First-principles data

PET-OMAD-S (machine-learned potential) run on Cd2AgGaTe4 in I-42m, tetragonal (remark: without LO-TO splitting) finished: highest zone-center phonon frequency = 195 cm⁻¹
PBEsol run on KVOBr3Cl in P1, triclinic, +0.75% biaxial strain in the (001) plane (remark: without LO-TO splitting) finished: highest zone-center phonon frequency = 959 cm⁻¹
Stillinger-Weber (force field) run on Zn3Se2Te in Imm2 (remark: without LO-TO splitting) finished: highest zone-center phonon frequency = 324 cm⁻¹
HISS run on YScO2 in R-3m, rhombohedral, at 12 GPa (remark: without LO-TO splitting) finished: highest zone-center phonon frequency = 720 cm⁻¹
HSE06 run on PtIr2Cu3 in P-6m2, hexagonal (remark: without LO-TO splitting) finished: highest zone-center phonon frequency = 228 cm⁻¹
rVV10 run on CaSnI4 in C2/m, monoclinic (remark: without LO-TO splitting) finished: highest zone-center phonon frequency = 186 cm⁻¹
PET-MAD-S 1.6 (machine-learned potential) run on Ga2Al2N3As in P3m1, +1% biaxial strain in the (0001) plane (remark: without LO-TO splitting) finished: highest zone-center phonon frequency = 707 cm⁻¹
r2SCAN run on ZrAl2 (zirconium dialuminide) in P6/mmm, hexagonal, -3% uniaxial strain along [1-100] (remark: without LO-TO splitting) finished: highest zone-center phonon frequency = 444 cm⁻¹
r2SCAN run on Hg3SeTe2 in P63mc (remark: without LO-TO splitting) finished: highest zone-center phonon frequency = 161 cm⁻¹
r2SCAN run on Cu2AlBSe4 in I-4, tetragonal (remark: without LO-TO splitting) finished: highest zone-center phonon frequency = 539 cm⁻¹
GFN1-xTB (tight binding) run on Ga4BAs5 in I-4m2, tetragonal (remark: without LO-TO splitting) finished: highest zone-center phonon frequency = 512 cm⁻¹
optB88-vdW run on WHf3S8 in P-6m2, hexagonal (remark: without LO-TO splitting) finished: highest zone-center phonon frequency = 398 cm⁻¹
PBEsol run on KScTe2 in P-3m1 (remark: without LO-TO splitting) finished: highest zone-center phonon frequency = 248 cm⁻¹
PBEsol run on Sc3In2N5 in R-3m, rhombohedral (remark: without LO-TO splitting) finished: highest zone-center phonon frequency = 620 cm⁻¹
PBEsol run on Ti2Ag in I4/mmm, tetragonal, -1% uniaxial strain along [001] (remark: without LO-TO splitting) finished: highest zone-center phonon frequency = 299 cm⁻¹
PBEsol run on Ti2TaW2N5 in P3m1, trigonal (remark: without LO-TO splitting) finished: highest zone-center phonon frequency = 636 cm⁻¹
r2SCAN+rVV10 run on Pb2TeSe6 in C2/m, monoclinic (remark: without LO-TO splitting) finished: highest zone-center phonon frequency = 180 cm⁻¹
HSE03 run on TiSi2-type titanium digermanide, +0.5% biaxial strain in the (001) plane (remark: without LO-TO splitting) finished: highest zone-center phonon frequency = 318 cm⁻¹
rVV10 run on Pb3Te4 in R-3m (remark: without LO-TO splitting) finished: highest zone-center phonon frequency = 107 cm⁻¹
r2SCAN run on CuAu-I ordered InGaAs2 in P-4m2 (remark: without LO-TO splitting) finished: highest zone-center phonon frequency = 249 cm⁻¹
HSE12s run on MgYIr2Ge2 in P-3m1, trigonal (remark: without LO-TO splitting) finished: highest zone-center phonon frequency = 355 cm⁻¹
MACE-MPA-0 (machine-learned potential) run on RuRh2Ag in P3m1 (remark: without LO-TO splitting) finished: highest zone-center phonon frequency = 198 cm⁻¹
PBEsol run on Ni2AuSn2 in P3m1, trigonal, at 12 GPa (remark: without LO-TO splitting) finished: highest zone-center phonon frequency = 278 cm⁻¹
PBEsol run on BaCu2HfSe4 in I222, orthorhombic (remark: without LO-TO splitting) finished: highest zone-center phonon frequency = 279 cm⁻¹